Calculated properties

At the r2SCAN+rVV10 level, FrK2Ag3Bi2 intermetallic in R-3m shows a 3p orbital population per K atom (occupied states) of 6.0, a centre of gravity of the occupied K 3p states with respect to the top of the valence band of -14.58 eV, a 4d orbital population per Ag atom (occupied states) of 9.9, a centre of gravity of the occupied Ag 4d states with respect to the top of the valence band of -3.94 eV, a 6s orbital population per Bi atom (occupied states) of 1.8 and a centre of gravity of the occupied Bi 6s states with respect to the top of the valence band of -10.10 eV.
According to HSE06 hybrid DFT, GeHNa in P21/m has a theoretical E_gap of 0.56 eV.
According to r2SCAN+rVV10, La6MgTe8 (lanthanum magnesium telluride) in Fm-3m (remark: metallic, and in good metals electrons carry most of the heat) has a bulk modulus divided by modulus of rigidity of 2.07, a longitudinal wave velocity of 3.82 km s⁻¹, a sound velocity v_T (shear mode) of 2.07 km s⁻¹, a mean sound speed of 2.31 km s⁻¹, a Debye temperature T_D of 210 K and a lower limit of lattice thermal conductivity of 0.41 W/(m K).
According to r2SCAN meta-GGA, Sr2Cu2S3 in C2/m has a bulk modulus K of 63 GPa.